Computed values

TiNbCN [C2/m] | HSE06 hybrid DFT | density of states within about 0.4 eV of the Fermi level: 0.304 states/eV per atom
corundum-type Ti$_2$O$_3$ [No. 167], Au substitutional on Ti, 3.57% Au-doped | DFT (PBEsol) (remark: doubtful: the average over energy may be far from the value at the Fermi level itself, and can even change the other way) | density of states within about 0.4 eV of the Fermi level: 0.516 states/eV per atom
CaPd4Ge2 [P42/mnm], Li substituting for Pd, 1 in 16 | r²SCAN+rVV10 | density of states within about 0.4 eV of the Fermi level: 0.432 states/eV per atom
SrCu$_2$O$_3$ (strontium copper oxide) [No. 65], C substitutional on O (6-fold site), 16.7% C-doped | r2SCAN meta-GGA | density of states within about 0.4 eV of the Fermi level: 0.472 states/eV per atom
Cu$_2$Ge (copper germanide) [No. 129] | HSE06 hybrid DFT | density of states within about 0.4 eV of the Fermi level: 0.256 states/eV per atom
CsRu$_2$As$_2$ (cesium ruthenium arsenide) [No. 139], neutral Ru antisite on the As site, supercell size: 25 atoms | r2SCAN meta-GGA | density of states within about 0.4 eV of the Fermi level: 0.624 states/eV per atom
Ti2Co3Ni [R-3m], Ta substituting for Ti, 1 in 8 | HSEsol (remark: doubtful: the cells may be in different spin or electronic states, so their differences needn't come from the stated change) | density of states within about 0.4 eV of the Fermi level: 0.528 states/eV per atom
intermetallic SrZn$_3$ [No. 12], (100) facet, t$_{film}$ = 6.1 Å | r²SCAN+rVV10 | density of states within about 0.4 eV of the Fermi level: 0.584 states/eV per atom